Computed values

| Crystal | Space group | Case | Functional | Remark | Result |
|---|---|---|---|---|---|
| WO3 | P4/nmm | - | PBEsol | doubtful | energy per atom referenced to the Pm3̄m structure -17.02 meV atom⁻¹ |
| SnIn₃Au₄ | Pmm2 | ε_biax = -3% in the (010) plane | PBEsol | doubtful: the k-mesh, or the interpolation on it, may be too coarse | density of electronic states g(E) within roughly 0.2 eV on either side of the Fermi level 0.318 states/eV per atom |
| Cu₃AgPt | R3m | ε_biax = +2.4% in the (112̄0) plane | EAM (force field) | - | total energy per atom referenced to zero strain 9.142 meV atom⁻¹; mean in-plane stress (negative in compression) 4.468 GPa |
| NaFeAs | P4/nmm | - | PBEsol | - | density of electronic states g(E) within roughly 0.2 eV on either side of the Fermi level 0.501 states/eV per atom |
| YCa | Pm3̄m | - | MACE-MPA-0 (machine-learned potential) | - | shear modulus (VRH average) 13.68 GPa; E_VRH 35.24 GPa; elastic modulus C11 34.25 GPa; elastic modulus C12 24.46 GPa; elastic modulus C44 26.38 GPa; VRH Poisson's ratio 0.288 |
| GeSi3 | P2/m | -2.4% biaxial strain in the (100) plane | LDA | - | minimum optical phonon frequency ω_min at the Γ point (imaginary modes negative) 73.56 cm-1 |
| GeC | Cm | +1.2% uniaxial strain along [010] | PET-OMAD-S (machine-learned potential) | - | cell volume per atom 12.4 Å³/atom |
| Mo₂WNbS₈ | Pmm2 | - | PBEsol | - | theoretical bandgap energy 0.00 eV |
| In2Ga3As5 | C2 | -2.4% uniaxial strain along [100] | PBEsol | - | first-shell Ga bond distance (max.) 2.465 Å; average Poisson strain 0.770 % |
| ordered Hf₀.₂₅Zr₀.₅Ti₀.₂₅O₂ | I4̄2m | uniaxial [001] strain of -0.8% | PBE | - | direction-averaged hole mass mh (harmonic mean) 1.704 m₀; total energy per atom referenced to zero strain 0.633 meV atom⁻¹; longitudinal stress in uniaxial tension (+) or compression (−) -2.074 GPa |
| CSi₂N₄ | P2₁/m | - | PBEsol | - | direction-averaged hole mass mh (harmonic mean) 1.018 m₀ |
| TaP | P-6m2 | - | BLYP | - | cell volume per atom 16.7 Å³/atom |
| Ga4Al3P7 | R3m | - | GFN1-xTB (tight binding) | - | elastic modulus C44 33.13 GPa; VRH Poisson's ratio 0.273; Vickers hardness HV from an empirical formula 5.563 GPa; isotropic aggregate VP 6.166 km/s; isotropic aggregate VS 3.445 km/s; Debye temperature from elastic wave velocities 407.3 K |
| Al₂NP | P3m1 | under 10 GPa pressure | PBE0 | - | theoretical bandgap energy 1.18 eV |
| PbSi3C2Ge2 | Cmm2 | -2% uniaxial strain along [001] | PBE | - | density of electronic states g(E) within roughly 0.2 eV on either side of the Fermi level 0.316 states/eV per atom; total energy per atom referenced to zero strain 1.939 meV atom⁻¹; longitudinal stress in uniaxial tension (+) or compression (−) -1.733 GPa |
| ZnSe | - | ε_biax = -2% in the (001) plane | PBEsol | - | minimum optical phonon frequency ω_min at the Γ point (imaginary modes negative) 213.7 cm-1 |